Calculated properties

Compound  Symmetry  Case  Functional  Remark  Ionization energy [eV]
orthorhombic AsCaMgSbSr  Cmc21, #36  (100) facet, 4.5 Å thick film  r2SCAN meta-GGA  -  3.51
orthorhombic silver nitrate  P21212, #18  (001) facet, 10.2 Å thick film  HSEsol  -  7.79
MgZnO2  Pna21  (100) surface, 11.3 Å film  BEEF-vdW  -  5.80
VN  I41md  (110) surface, 7.5 Å film  HISS  -  3.62
rhombohedral Be2MgS5Zn2  R3m, #160  (11-20) facet, 7.3 Å thick film  DFT (PBEsol)  -  6.21
Cd2SSe  I-42d  (110) surface, 8.4 Å film  r2SCAN+D4  -  6.12
monoclinic strontium yttrium tantalate  P21/c, #14  (010) facet, 8.8 Å thick film  HSE06 hybrid DFT  -  6.49
orthorhombic Ag2GeHgSe2Te2  Fmm2, #42  (110) facet, 12.3 Å thick film  DFT-LDA  doubtful: the cells may differ in a second way, such as a distortion that only some of them made, so their differences needn't come from the stated change  5.63